[r2SCAN] Sc5GaS4 (I4/m), metal: Ba, role: anode: mean voltage with Ba down to 0.05 V = 0.33 V, capacity for Ba down to 0.05 V = 507 mAh/g, change of volume with Ba down to 0.05 V = 118 %